First-principles data

compound	system	functional	remark	upper edge of the ALD window within the scanned range of 50 to 400 °C [°C]
two-step (AB) thermal ALD of Ru on single-crystal Ru(0001), A = RuF₅, B = HCOOH	doses: 10 Pa for 2 s then 100 Pa for 10 s, with 5 s purges	a mean-field microkinetic model on rev-vdW-DF2 (worse than guessing on published processes)	this model missed its lab check; rests on which adsorbates are assumed to crowd each other; the film may be impure; by-products leave only because the model's crowding weakens their binding; near this end, may be a numerical spike	150